Compound & Theory & Remark & log₁₀ of the forward rate constant k_f (s⁻¹) at 200 °C & log₁₀ of the forward rate constant k_f (s⁻¹) at 300 °C & log₁₀ of the forward rate constant k_f (s⁻¹) at 400 °C & log10 of the reverse reaction rate per site in s⁻¹ at unit coverages and 300 °C \\
\hline
dissociation of adsorbed WF5 into WF4* and F* on Si-terminated t-WSi2(112) (tetragonal) & harmonic transition-state theory on r2SCAN+rVV10//rev-vdW-DF2 & the same calculation in rev-vdW-DF2 missed its lab check on barriers; further bonds break past the saddle & 11.7 & 11.9 & 12.0 & 5.0 \\